Calculated properties

BaGaUO5 in C2/c was studied in r2SCAN+U, where its size of the spin moment per uranium atom with spin-orbit interaction included equals 0.83 μ_B.
Within r2SCAN, Sc6Pd5Ge in Immm is found to have an average QTAIM atomic volume of Sc of 11.0 Å^3, an average QTAIM atomic volume of Pd of 25.0 Å^3 and an average QTAIM atomic volume of Ge of 25.6 Å^3.
Mg2Pd5Bi in Pbam was studied in r2SCAN, where its avg. Im ε_inter for λ from 800 to 2500 nm equals 48.
Cs2KGaAs2 in Ibam was studied in r2SCAN+rVV10, where its average volume per atom equals 33.9 Å³/atom.
PdZrTe3 in P21/m was studied in r2SCAN+rVV10, where its D(EF) equals 0.62 per eV per atom.
Within r2SCAN+rVV10, Mg3ZnSe4 in P-43m is found to have a Pugh's ratio B/G of 2.83, a longitudinal sound velocity of 4.62 km/s, a shear wave velocity of 2.26 km/s, an average speed of sound of 2.54 km/s, a TD of 258 K and a minimum lattice contribution to the thermal conductivity of 0.59 W/m-K.
Pt5Zn2Ge in Pbam was studied in r2SCAN, where its bulk modulus K equals 211 GPa.
Within r2SCAN+rVV10, In3Te in P63/mmc is found to have a bare intraband plasma frequency ħω_p of 4.97 eV, a minimum Drude plasma frequency over polarization directions of 4.60 eV, a position of the lowest plasmon resonance of 11.67 eV, a −ε′/ε″ (633 nm) of 0.44, a solar absorptance at zero transmittance of 31 % and a luminous transmittance of a 10 nm thick film of 12 %.